Computed values

LAK on r2SCAN geometries gives hexagonal GaN (P63mc) in which Si substitutes for 2.08% of the Ga (dopant concentration 9.2×10²⁰ cm⁻³) (non-SOC calculation, ordered array of neutral impurities, host at its undoped r2SCAN lattice constants) (remark: not checked against measurements) an EF − EC of 1.124 eV.
RPBE + transition-state theory with a kT/h prefactor predicts that an undercoordinated Si atom with three O neighbours near the interface in model 2 of SiO2 on Si(001) (2.6 Å into the amorphous SiO2 from interface 1, total charge 0, reaction: Si-H + NH3 → Si-NH2 + H2) (remark: one path at one site in one model; not checked against measurements) has a log10 of the forward rate constant (s⁻¹) from the ZPE-corrected barrier at 125 °C of -15.2, a log10 of the forward rate constant (s⁻¹) from the ZPE-corrected barrier at 400 °C of -3.5, a log10 k_−1 (k_−1 in s⁻¹, reverse step, ZPE-corrected) at 125 °C of -16.8 and a log10 k_−1 (k_−1 in s⁻¹, reverse step, ZPE-corrected) at 400 °C of -4.4.
ωB97M-V//r2SCAN+rVV10 gives the reaction HfCl* + 3 F* → HfF3Cl(g) at the added Hf atom (originally bonded to 6 F) on HfF4(100) with one added HfF4 unit (1.52 nm² cell) (remark: not checked against measurements) an E_des of the etch product of 2.10 eV.
LAK ΔSCF on r2SCAN geometries predicts that an In atom (neighbours O at 2.11, 2.15, 2.17, 2.21 and 2.27 Å; nearest metal Ga at 3.29 Å; 2.17 Å from the defect) at an O vacancy (charge +2; the missing O was bonded to 3 In and 1 Ga; nearest metals In at 2.2 Å, Ga at 2.2 Å, In at 2.4 Å, In at 2.7 Å and Zn at 3.0 Å) in In-Ga-Zn oxide (amorphous, 4:1:1 metal atomic ratio) (remark: not checked against measurements; a learned potential made the glass; includes a lasting rearrangement of the glass; without the cell's charged background, about 0.2 eV higher per unit of positive charge) has an In 3d core-level shift (CLS) from the mean In binding energy in the pristine film of 0.75 eV.
HSE06-D3(BJ)//r2SCAN+rVV10 predicts that the etch step PF3(g) → F (on 3 Sr and 1 Ti) + PF2 (on 1 O and 2 Sr) (PF3 breaking its P-F bond) on bare tetragonal SrTiO3(001), SrO-ended (1.21 nm² cell) (remark: not checked against measurements) has an energy change from the separated reactants to the product of -3.11 eV.
rev-vdW-DF2 predicts that the reaction CH3CCH2* → CH3CCH* + H* on Al-terminated Al3Ti(110) has a stretched C-H bond length in the TS geometry (bond breaking) of 1.64 Å, an imaginary frequency of the transition state (magnitude, rigid slab) of 701 cm-1, a Bader charge on the adsorbate in the transition state (net) of -2.09 e and a ΔE_ZPE‡ for the forward reaction of -0.17 eV.
DFT (PBEsol) predicts that Hf on C's site in C in Fd-3m (neutral) (remark: from a small supercell, whose images affect the defect strongly) has a smallest eigenvalue of the on-site force-constant matrix of Hf of 24.1 eV/Å², a Hf self-force constant in the principal direction of intermediate stiffness of 68.3 eV/Å² and an on-site IFC of Hf (stiffest axis) of 68.3 eV/Å².
r2SCAN + T-matrix and Boltzmann transport gives Ta_Si in diamond cubic Si in Fd-3m (off-centre Ta configuration, q = +1, n_def = 1 × 10^20 cm^-3, phonon–electron scattering omitted) (remark: this method missed its lab check on dopants that give free carriers) a LTC at 300 K with the defect modelled solely by its mass difference ΔM of 61.1 W m⁻¹ K⁻¹ and a lattice thermal conductivity κL at 300 K including only the force-constant perturbation of the defect of 77.5 W m⁻¹ K⁻¹.
r2SCAN meta-GGA gives cobalt impurity atoms dissolved in WSi2 in I4/mmm (element-rich limits at μi = μi(pure element) or where a vacancy formation energy reaches zero, other compounds neglected) (remark: not checked against measurements; may not be converged with the cell's size; the lone guest isn't fully relaxed; this route is in doubt) an equilibrium interstitial diffusion activation energy Q in the W-rich limit, measured from its lowest-energy site of 5.02 eV and an equilibrium interstitial diffusion activation energy Q in the Si-rich limit, measured from its lowest-energy site of 5.52 eV.
r2SCAN meta-GGA predicts that a-Al2O3/a-InGaZnO4 interface with a nearby oxygen vacancy (a-Al2O3 side, 4.3 Å from interface 1, site with 4 Al nearest neighbors) (remark: one site in one model; shallow levels aren't counted; includes a wider rearrangement of the stack; a lower structure may be missing) has a thermodynamically stable charge state for all Fermi levels in the gap of amorphous InGaZnO4 of 2 e.
DFT (PBEsol) gives the band of the C-C stretch of CH bonded to two C and Hf (mixed with the bend of CH bonded to two C and Hf; C-C stretch of CH3 bonded to C; the 3rd highest in wavenumber of 3 such; one mode per cell) at the reacting site after the step N-H* + Hf(MeCp)2Me(OMe) → N-Hf(MeCp)2(OMe)* + CH4 on (0001)-oriented β-Si3N4 with 6.0 NH2 and 6.0 NH surface species per nm² (1.5 nm² surface cell) (remark: not checked against measurements; the product may have lower forms; rough, from few k-points) a sum of the two in-plane components of the infrared intensity per cell of 0.5 km/mol.
r2SCAN on PBEsol geometries gives Os solute substituting for Mo at the screw dislocation with Burgers vector 1/2⟨111⟩ in Mo in Im-3m (slip vector 1/2⟨111⟩, line sense along ⟨111⟩, one defect per 8.1 Å of dislocation length) (remark: this method missed its lab check in other metals) a binding energy to the dislocation (positive = attractive) of 0.41 eV.
HSE06-D3(BJ)//r2SCAN+rVV10 gives the reaction HfCpCl3 → Hf(C5H5)Cl2* + Cl* (with one of the surface's OH pulled off it and onto the Hf, so that the unit has no bond to the surface; HfCpCl3 = trichloro(cyclopentadienyl)hafnium) on Cu2O(100) model of the Cu native oxide, with 5.6 bridging OH sites per nm² (surface cell area 1.43 nm²) (remark: r2SCAN+rVV10 missed its lab check on barriers; an approximate top, which may be no true saddle; includes a rearrangement of the surface) an activation barrier relative to the adsorbed state of 0.15 eV.
transition-state theory on r2SCAN+rVV10 predicts that the reaction O-H* + MoO2Cl2 → O-MoOCl2(OH)* on amorphous InGaZnO4 with 6.9 OH per 100 Å² of surface (1.16 nm² supercell, gas pressure 10 Pa) (remark: this method missed its lab check on sticking probabilities; a lower path may exist; one patch of a glass that a learned potential made; the adsorbed molecule has a nearly broken bond; the slab has a lower form; with estimated vibrations) has a log10 of the frequency factor for reaction of the adsorbed molecule in s⁻¹ at 250 °C of 12.9 and a log10[k(250 °C)/s⁻¹] for the adsorbed precursor state reacting of 5.6.
harmonic transition-state theory on optB88-vdW//rev-vdW-DF2 gives dissociation of adsorbed cyclo[C(O)CHCHCHCHCHCHCH] into cyclo[C(O)CCHCHCHCHCHCH]* and H* on Cu(111) (remark: the same calculation in rev-vdW-DF2 missed its lab check on barriers) a base-10 logarithm of the forward reaction rate constant in s⁻¹ at 200 °C of 0.1, a base-10 logarithm of the forward reaction rate constant in s⁻¹ at 300 °C of 2.5, a base-10 logarithm of the forward reaction rate constant in s⁻¹ at 400 °C of 4.1 and a lg(k_rev/s⁻¹) at 300 °C, site-normalised, unit coverages of 8.2.
HSE06 ΔSCF on r2SCAN+rVV10 geometries gives an O atom (bonded to H and C; donating an H bond to O) of intact adsorbed acetic acid on hydroxylated monoclinic HfO2(-111), with 2.3 terminal OH and 2.3 bridging OH per nm² (coverage 0.76 per nm²) (remark: not checked against measurements; at best metastable, as a reacted form is lower) a ΔEB(O 1s) referenced to gas-phase AcOH (O bonded to H and C) of -1.89 eV.
HSE06 on r2SCAN geometries predicts that an extra Ga atom in amorphous sp²-bonded BN (charge state +1, EF at midgap, averaged over the lowest-energy site of each cell) (remark: not checked against measurements; the glass is a bond-switching model; the glass settled further in some cells) has a solution energy with a gas-phase Ga atom as reference of -3.06 eV.
r2SCAN+rVV10//rev-vdW-DF2 gives the reaction cyclo[CCH2CHCHCHCHCHCH]* → CH2CCHCHCHCHCHCH* on Al-terminated θ-CuAl2(001) (remark: the same calculation in rev-vdW-DF2 missed its lab check) an activation energy from the adsorbed reactant of 0.99 eV.
PBEsol ΔSCF on r2SCAN geometries predicts that Y_Zn in wurtzite ZnO (charge +1, atom: O with 3 Zn at 2.00 Å and 1 Y at 2.15 Å, 2.2 Å from the defect) (remark: such values missed their lab check) has a ΔEB(O 1s) relative to the perfect crystal of 0.50 eV.
binary-encounter-Bethe (BEB) theory on Hartree-Fock orbitals with an ωB97M-V threshold gives gaseous SnClBr2 (name: dibromochlorotin) (remark: not checked against measurements) an electron-impact TICS at 10 eV of 0.0820 Å², an electron-impact TICS at 12 eV of 0.376 Å², an electron-impact TICS at 15 eV of 2.55 Å², an electron-impact TICS at 20 eV of 6.38 Å², an electron-impact TICS at 30 eV of 10.9 Å² and an electron-impact TICS at 50 eV of 14.0 Å².
r2SCAN meta-GGA predicts that an O atom (bonded to 2 In, 1 Ga and 1 Zn; 3.73 Å from the defect) at interstitial H (charge -1; as a hydroxyl; nearest metals Zn at 2.5 Å, Zn at 2.6 Å, In at 2.7 Å, In at 2.9 Å and Zn at 2.9 Å) in In-Ga-Zn oxide (amorphous, 2:1:3 metal atomic ratio) (remark: such values missed their lab check; a learned potential made the glass; it may ionize in a larger cell; metals trap two of the electrons, and in HSE06 such forms are almost never as stable as charge +1) has a ¹⁷O NMR quadrupolar coupling parameter C_Q of -2.99 MHz and an EFG tensor asymmetry of 0.49.
PBEsol on r2SCAN+rVV10 geometries predicts that a free-standing (011) film of 8 cation layers cut from polar orthorhombic (Pca21) Hf0.5Zr0.5O2 (polar axis c, Hf and Zr in alternate planes, with 1 × (3 O replaced by 2 N) on each face per 37 Å² cell) (remark: not checked against measurements; includes the effect of the field from its faces' net charge; rough, as the bare film leaves this phase) has an energy to replace 3 O of the bare film with 2 N, using NH3 and producing H2O (negative if favored) of 4.568 eV.
r2SCAN+rVV10 gives intralayer S_i in freestanding 1L-MoS2 (2H, biaxial strain ε = −2%) (remark: the same atoms are lower as another defect; not checked against measurements) a formation energy of the neutral defect relative to α-S of 7.34 eV, a formation energy at q = 0 under molybdenum-rich conditions of 8.70 eV and a formation energy at q = 0 under sulfur-rich conditions of 7.34 eV.
ωB97M-V//ωB97X-D3(BJ) gives gaseous TiO(OH) (name: hydroxooxotitanium) a Ti 3d AO contribution to the ionized MO (vertical ionization) of 86 %, an O 2p AO contribution to the ionized MO (vertical ionization) of 6 %, a residual weight of the vertically ionized orbital after projecting out the occupied free-atom shells of 6 % and a root-mean-square radius of the orbital emptied on vertical ionisation of 1.1 Å.